Calculated properties

compound; symmetry; case; theory; remark; result
amorphous InGaZnO4 generated with a cooling rate of 3 K/ps; -; "In atom (bonded to 6 O; 3.92 Å from the defect) at an O vacancy holding one H (charge -1; as H on metal; the missing O was bonded to 2 In and 1 Zn; nearest metals In at 1.8 Å, In at 1.8 Å, Zn at 2.0 Å, Ga at 3.0 Å and Ga at 3.4 Å)"; LAK on r2SCAN geometries; "such values missed their lab check, which had only other elements; a learned potential made the glass; metals trap two of the electrons, and in HSE06 such forms are almost never as stable as charge +1; the sign means little, as η is near 1"; nuclear quadrupole interaction constant C_Q(¹¹⁵In) -136 MHz
non-crystalline HfO2 with 6.7 surface OH groups per square nanometer; -; "reaction O-H* + Hf(MeCp)2Me(OMe) → O-Hf(MeCp)2Me* + MeOH (Hf(MeCp)2Me(OMe) = methoxo(methyl)bis(methylcyclopentadienyl)hafnium) at a full inhibitor layer of butanethiol (bound by BuSH + OH* → C4H9S* + H2O; 3.3 per nm²), less one molecule per cell,, 1.19 nm² supercell, gas pressure 10 Pa"; transition-state theory on r2SCAN+rVV10; "not checked against measurements; one patch of a glass that a learned potential made; with estimated vibrations"; "log10 of net reaction events per site per second at 150 °C, disregarding competing reactions -0.6; log10 of net reaction events per site per second at 250 °C, disregarding competing reactions -0.6; log10 of net reaction events per site per second at 350 °C, disregarding competing reactions -0.9"
pristine TiN(100) surface; -; reaction Sn(NMe2)4 → Sn(NMe2)3* + NMe2* (dissociative adsorption), 1.16 nm² surface cell; r2SCAN+rVV10; -; ZPE correction to the reaction energy, separated reactants → product -0.02 eV
amorphous In-Ga-Zn-O (In:Ga:Zn = 3:1:2); -; "In atom (with a share of the trapped electrons; neighbours O at 2.15, 2.20, 2.24, 2.25 and 2.27 Å; nearest metal In at 3.13 Å; 1.78 Å from the defect) at an O vacancy (charge 0; the missing O was bonded to 3 In; nearest metals In at 1.8 Å, In at 1.8 Å, In at 2.1 Å, Ga at 3.6 Å and Zn at 3.7 Å)"; HSE06 on r2SCAN geometries; "such values missed their lab check, which had only other elements; a learned potential made the glass"; "nuclear quadrupole interaction constant C_Q(¹¹⁵In) -104 MHz; η (EFG) 0.83"
ZrSi2; Cmcm; (110) surface, outer planes as cut: Zr/Si/Si/Si at depths of 0.0/0.5/1.2/1.6 Å, axes: 3.7 × 14.8 × 3.7 Å; optB88-vdW//rev-vdW-DF2; not checked against measurements; surface energy σ 1.9 J/m²
the aqueous reaction SiF3(GeH3) + H2O → SiF3(OH) + GeH4; -; undissociated molecules at 1 mol/L in pure water, no explicit solvent; PBE0-D3(BJ)/SMD//B3LYP-D4; checked against only a few measurements; ΔrG(25 °C) -88.8 kJ mol⁻¹
gas-phase dissociation RhCp(C2H4)⁻ → Rh(C2H4) + Cp⁻; -; -; ωB97M-V//ωB97X-D3(BJ); not checked against measurements; E_diss at 0 K 2.39 eV
amorphous In-Ga-Zn-O (In:Ga:Zn = 4:2:3); -; "In atom (bonded to 5 O; 3.91 Å from the defect) at an O vacancy (charge +2; the missing O was bonded to 2 In, 1 Ga and 1 Zn; nearest metals Zn at 2.0 Å, In at 2.3 Å, In at 2.4 Å, Ga at 2.5 Å and Ga at 2.7 Å)"; HSE06 on r2SCAN geometries; "such values missed their lab check, which had only other elements; a learned potential made the glass"; nuclear quadrupole interaction constant C_Q(¹¹⁵In) -206 MHz
gas-phase reaction Sr(NMe2)2 → SrH(NMe2) + MeN=CH2; -; -; ωB97M-V//PBE0-D3(BJ); not checked against measurements; "reaction enthalpy ΔHr at T = 298 K 155.2 kJ mol⁻¹; free energy change ΔG for the reaction at 298 K, 1 bar 104 kJ mol⁻¹; free energy change ΔG for the reaction at 500 K, 1 bar 67 kJ mol⁻¹; free energy change ΔG for the reaction at 700 K, 1 bar 29 kJ mol⁻¹"
amorphous SiCN:H with a hydrogen content of 39 at.% (simulation cell Si36N22C28H54); -; reaction Si-CH3 + NH3 → Si-NH2 + CH4 of one molecule with one Si-CH3 bond, one typical bond, r = 1.87 Å, θ(Si–C–X) = 105°/113°/116°, nearest neighbors of attacked Si: 1 N and 3 C, of leaving C: 3 H and 1 Si; PBE0-D3(BJ) on r2SCAN+rVV10 geometries; "not checked against measurements; the glass is a bond-switching model"; pre-reactive complex energy relative to the separated reactants (free molecule and empty glass) 1.33 eV
aqueous reaction of water with the SiGe model cluster SiH(OH)2-GeH3 that breaks the Si–Ge bond; -; 3 further explicit waters, in pure water, a second alternative to the lowest path found, associative path; ωB97M-V/SMD//B3LYP-D4; "this method missed its lab check; ωB97M-V's barriers for Ge and SiGe are far above those from measured etch rates"; Gibbs energy of activation at 25 °C taken as the largest increase from the reactants or any preceding minimum 88.3 kJ mol⁻¹
gaseous CoH; -; name: cobalt monohydride; r2SCAN-D4//ωB97X-D3(BJ); "not checked against measurements; a ground state's spin is unsure"; "adiabatic electron affinity (AEA) 0.76 eV; anion vertical electron detachment energy (VEDE) 0.84 eV"
molybdenum (Mo); Im-3m; (3 2 -1)-oriented surface, unreconstructed (110) vicinal; PBEsol; not checked against measurements; work function 4.3 eV
SiI3OCH3 adsorbed on Si-terminated TaSi2(10-12); -; -; rev-vdW-DF2; -; "shortest interfacial I–Ta bond, adsorbate I to surface Ta 3.08 Å; C–H bond length in the adsorbate 1.10 Å; C–O bond length in the adsorbate 1.44 Å; O–Si bond length in the adsorbate 1.64 Å; d_max(Si-I) within the adsorbate 2.55 Å"
WSi2; I4/mmm; C11b structure, in shear on (001) along [100], other stresses relaxed; r2SCAN; -; "lowest Christoffel eigenvalue ρv² over all propagation directions at 14% shear strain 133.0 GPa; lowest Christoffel eigenvalue ρv² over all propagation directions at 21% shear strain 96.8 GPa"
substitutional Si on the Co site 3.8 Å beneath the Co/Si-terminated (110) surface of CoSi2; -; -; rev-vdW-DF2; -; "Δz of Si from the topmost clean-surface atoms (positive outward) -3.69 Å; off-center displacement of Si 0.10 Å; r(Si–Si) to the nearest neighbouring Si atom 2.47 Å; Bader charge on Si -0.60 e; Δr_max (host atoms) 0.29 Å"
solid [Cr(acac)3] complex; -; molecular crystal, space group P21/c, Z = 4 in the primitive cell; rev-vdW-DF2; this method missed its lab check on differences between like compounds; ZPE(gas) − ZPE(crystal) -6.1 kJ mol⁻¹
elemental rhodium (Rh); Fm-3m; under uniaxial tension along [111], all other stress components relaxed; RPBE; "the same calculation in r2SCAN missed its lab check; in r2SCAN an instability sets in before the peak"; ideal tensile strength (first maximum of the true stress) 34.4 GPa
B-Y co-doped wurtzite AlN with 12.5% B and 12.5% Y on the cation sites; -; fully relaxed, single Al36B6Y6N48 SQS; HSE06; -; "ε11^S (static, ⊥ c) 9.66; clamped static relative permittivity along the c axis 11.12"
gaseous MnOBr2; -; name: dibromooxomanganese; binary-encounter-Bethe (BEB) theory on Hartree-Fock orbitals with an ωB97M-V threshold; "not checked against measurements; its ionization threshold is unsure; Hartree-Fock's electronic state may differ from DFT's"; "100 eV total electron ionisation (EI) cross-section 10.9 Å²; 200 eV total electron ionisation (EI) cross-section 8.68 Å²; 500 eV total electron ionisation (EI) cross-section 5.18 Å²; 1000 eV total electron ionisation (EI) cross-section 3.18 Å²"
reaction CH2FO⁺(g, rearranged) → HCHO(g) + F⁺(g); -; parent molecule: fluoromethoxy radical; ωB97M-V//ωB97X-D3(BJ); not checked against measurements; E_diss at 0 K 12.15 eV
O vacancy near the interface of a-Al2O3 on In2O3(001) in the bixbyite (Ia-3) structure; -; 1.2 Å into the amorphous Al2O3 from interface 1, total charge +1, reaction: H in the O vacancy → the vacancy + H on a nearby anion; r2SCAN; "one path at one site in one model; may include a change elsewhere in the stack; only H's modes are counted; not checked against measurements"; "ZPE correction to the forward barrier (H) -0.072 eV; ZPE correction to the forward barrier (D) -0.051 eV; zero-point energy correction to the reverse barrier for hydrogen -0.170 eV; zero-point energy correction to the reverse barrier for deuterium -0.120 eV; reaction-energy shift from zero-point motion for ¹H 0.097 eV; ZPE correction to ΔE_rxn with D in place of H 0.069 eV"
neutral Ge atom interacting with a second neutral Ge atom in vacuum; -; lowest electronic state found, unrestricted calculation; scalar-relativistic CCSD(T); unlike r2SCAN's; number of spin-up minus spin-down electrons with the atoms 1.8 Å apart 0.00
NH2/NH-terminated amorphous Si3N4 (4.3 NH2/nm², 4.3 NH/nm²); -; "reaction Ta(NtBu)(NMe2)3 → TaC10H27N4* (in which the surface's N-Si bond parts; Ta(NtBu)(NMe2)3 = (tert-butylimido)tris(dimethylamido)tantalum), 1.16 nm² supercell"; HSE06-D3(BJ)//r2SCAN+rVV10; "not checked against measurements; its edge-sharing tetrahedra may be unusually reactive; one patch of a glass that a learned potential made; other bonds change too; the slab has a lower form"; E(adsorbed products) − E(separated reactants) -1.68 eV
amorphous Ga-Zn mixed oxide with a molar Ga-to-Zn ratio of 1:5; -; "O atom (neighbours Zn at 1.98 Å (which has 4 O), Zn at 1.99 Å (4 O), Zn at 2.13 Å (4 O), Zn at 2.15 Å (4 O); H at 2.27 Å; 2.27 Å from the defect) at interstitial H (charge 0; as H on metal; nearest metals Zn at 1.7 Å, Zn at 1.8 Å, Zn at 2.4 Å, Zn at 2.7 Å and Zn at 3.4 Å)"; HSE06 on r2SCAN geometries; "a learned potential made the glass; the structure isn't a minimum in HSE06; this form is never the stable one in HSE06"; "A_iso(¹⁷O) -38.0 MHz; ¹⁷O hyperfine principal value (smallest in magnitude) -15.3 MHz; intermediate-magnitude principal component of the oxygen-17 hyperfine interaction -15.4 MHz; oxygen-17 principal hyperfine parameter A of largest magnitude -83.4 MHz"
fluorosilicate glass (SiOF) with 7% F (modelled as Si36F8O68); -; reaction Si-F + HCl → Si-Cl + HF of one molecule with one Si-F bond, at one 1.58 Å bond picked for a low transition state, with the attacked Si bonded to F at 1.58, O at 1.60, O at 1.61 and O at 1.61 Å, and the leaving F to 1 Si; PBE0-D3(BJ) on r2SCAN+rVV10 geometries; the glass is a bond-switching model; "computed band gap at Γ of the host cell before the molecule is added 8.47 eV; computed HOMO–LUMO gap of the reactant-complex cell at Γ 7.97 eV; computed electronic gap of the cell at k = 0 in the transition state (TS) 8.41 eV; computed cell bandgap at the Γ point after the reaction 8.32 eV"
niobium trialuminide (NbAl3); I4/mmm; migration of the hydrogen interstitial, highest-energy TS for 3D migration, H neighbors: 2 Al; r2SCAN; -; "Bader charge on H -0.98 e; volume of the H atom's Bader basin 6.9 Å³"
α-quartz silicon(IV) oxide; -; silicon vacancy (V_Si), total spin moment of 0 μB in the -2 charge state and 1 μB in the -3 charge state; r2SCAN; "a lower electronic state was found; an unsure charge correction; such energies were too low in their lab check"; "vertical electron photoionization energy of the defect in charge state -3 4.58 eV; vertical photoluminescence energy for hole capture at charge -3 2.02 eV"
the aqueous cleavage of the Si-O bond of Si(CH3)2(OH)-OSiH3 (a cluster model of a low-k organosilicate) by H3PO4; -; 3 further explicit waters, etchant at 1 mol/L, an alternative to the lowest path found, associative path; LC-ωPBE-D3(BJ)/SMD//B3LYP-D4; this method missed its lab check; Gibbs energy of activation at 25 °C taken as the largest increase from the reactants or any preceding minimum 108.0 kJ mol⁻¹
gas-phase ion-pair dissociation e⁻ + NOI → NI⁺ + O⁻ + e⁻; -; -; r2SCAN-D4//ωB97X-D3(BJ); not checked against measurements; thermochemical onset at 0 K 13.98 eV
isolated system of one neutral vanadium atom and one neutral lanthanum atom; -; lowest-energy electronic solution found, vs. two non-interacting atoms; scalar-relativistic MP2; not checked against measurements; interatomic potential at 2.2 Å -0.724 eV
cubic gallium monophosphide; -; interstitial titanium atom (Ti_i); r2SCAN with HSE06 band edges; "a lower state may be missing; such peaks were too low in GaN"; peak photon energy emitted if electron capture by the +2 charge state is radiative 1.53 eV